Simulation summary

## intermetallic SrPt2In3 (Cmcm)
PET-MAD-S 1.6 (machine-learned potential) results
atomic volume: 22.6 Å^3/atom

## scandium aluminum oxide (Sc6Al2O) (Fm-3m)
SCAN+rVV10 results
atomic volume: 19.0 Å^3/atom

## InGaSbBi (I212121)
PBEsol results
atomic volume: 32.9 Å^3/atom

## ordered Sr0.5Ca0.5Ir2In2 (Cmmm)
r2SCAN results
atomic volume: 22.1 Å^3/atom

## intermetallic CaPdAuAg (I-4m2)
r2SCAN results
atomic volume: 18.7 Å^3/atom

## intermetallic Mn3Ni2 (P4/mmm)
PET-OMat-S (machine-learned potential) results
atomic volume: 12.3 Å^3/atom

## HfAsP (P4/nmm)
SevenNet-l3i5 (machine-learned potential) results
atomic volume: 17.1 Å^3/atom

## NiCu2 (P-3m1)
r2SCAN results
atomic volume: 11.0 Å^3/atom

## Ti2TaVO8 (Imm2)
PBEsol results
atomic volume: 10.6 Å^3/atom

## Ba2Cu2S3O (Fmmm)
SevenNet-0 (machine-learned potential) results
atomic volume: 22.5 Å^3/atom

## ordered MnAl1.5Ga1.5 (C222)
HISS results
remark: doubtful
atomic volume: 16.2 Å^3/atom

## Pb3SSe2 (C2/m)
PBEsol results
atomic volume: 27.5 Å^3/atom